Compound; Symmetry; Theory; N(E_F) [per eV per atom]
Ti2Co2Zn; #127; r²SCAN; 0.86
V8N; #136; r²SCAN; 0.95
La2MgCoTe; #123; r²SCAN+rVV10; 0.45
Mn2Se3; #12; r²SCAN; 0.26
Pd2PtSe4; #74; r²SCAN; 0.35
Rb; I4/mmm; r²SCAN; 0.84
Sr2N; #164; r²SCAN+rVV10; 0.28
Sr2Ag4AuGa3; #115; r²SCAN; 0.43
Sc4TcTl3; #123; r²SCAN; 0.60
ZrNiRhIr; Pmmm; r²SCAN; 0.80
VPd9In2; #123; r²SCAN; 0.63
Tl4VSe4; I-42m; r²SCAN+rVV10; 0.25